3C-SiC(100)/ErPt3 interface
functional: r2SCAN with HSE06 band edges
remark: this method failed its lab check; 4f levels left out
Φ_Bn: 0.67 eV
Φ_Bp: 1.55 eV

amorphous Zr0.7Ta0.3O2.15 on 4H-SiC
functional: DFT-r2SCAN
remark: a learned potential made the glass
ρ (insulator): 5.855 g/cc
high-frequency dielectric constant of the insulator: 4.236